compound	space group	case	functional	remark	mean density of states in a window of roughly ±0.4 eV centred on EF [states/eV per atom]
WNbS4	-	neutral sulfur vacancy defect (Vac_S) (next to 2 Nb and 1 W) in a sheet, supercell of 36 atoms	r²SCAN	-	0.421
rubidium arsenide	P6_3/mmc	substitutional silicon on the arsenic site (Si_As), on 1 of 6 sublattice sites	GGA-PBEsol	doubtful	0.322
PbSiGe2	P-4m2	neutral Ge vacancy, 32-atom cell	GGA-PBEsol	-	0.297
AlGa2N2As	P3m1	substitutional cadmium on the aluminum site (Cd_Al), on 1 of 4 sublattice sites	GGA-PBEsol	-	0.094